DFT results

Q: What does LAK on r2SCAN geometries give for an O atom (bonded to 2 In and 1 Ga; 3.50 Å from the defect) at interstitial H (charge -1; as a hydroxyl; nearest metals Ga at 2.4 Å, Ga at 2.4 Å, Zn at 2.6 Å, Zn at 3.1 Å and Zn at 3.1 Å) in non-crystalline InGaZnO₄ (remark: such values missed their lab check; a learned potential made the glass; metals trap two of the electrons, and in HSE06 such forms are almost never as stable as charge +1; includes a lasting rearrangement of the glass)?
A: The quadrupole coupling C_Q of ¹⁷O is 4.74 MHz.